compound & case & theory & remark & Al 2p core-level binding energy referenced to EF and calibrated against one experimental peak [eV] \\
\hline
Ru(0001)/a-Al₂O₃/Ru(0001) & Al atom (bonded to 4 O at 1.74 to 1.77 Å; 4.4 Å into the amorphous Al2O3 from the electrode's outer plane) in a stack & LAK ΔSCF on r2SCAN geometries & atoms' shifts narrowly missed their lab check; one small model of the interface; the stack has a lower, rebuilt form; the oxide's binding energies are probably too high & 75.18 \\
amorphous Al2O3 between Mo(110) electrodes with 6.2 more O per nm² & Al atom (bonded to 4 O at 1.77 to 1.82 Å; 2.1 Å from the defect's centre; 2.5 Å into the amorphous Al2O3 from the electrode's outer plane) at an O vacancy (3.9 Å into the amorphous Al2O3 from the electrode's outer plane) in a stack & LAK ΔSCF on r2SCAN geometries & atoms' shifts narrowly missed their lab check; one small model of the interface; the stack has a lower, rebuilt form; includes a wider rearrangement of the stack; the oxide's binding energies are probably too high & 74.83 \\
TiN(001)/m-HfO₂(010)/TiN(001) stack with 7.5 extra O atoms per nm² & added Al atom (bonded to 1 O at 1.85 Å and 5 N at 1.95 to 2.28 Å; in the electrode's outer plane) at Al on N's site (in the electrode's outer plane) in a stack & LAK ΔSCF on r2SCAN geometries & atoms' shifts narrowly missed their lab check; one small model of the interface; includes a wider rearrangement of the stack; atoms move off their sites; the oxide's binding energies are probably too high & 74.64 \\
Ti₃AlC(001)–amorphous HfO₂–Ti₃AlC(001) junction & Al atom (bonded to 1 O at 2.01 Å and 8 Ti at 2.74 to 3.12 Å; in the electrode's outer plane) in a stack & PBEsol ΔSCF on r2SCAN geometries & atoms' shifts narrowly missed their lab check; one small model of the interface; the stack's own moments are left out & 72.82 \\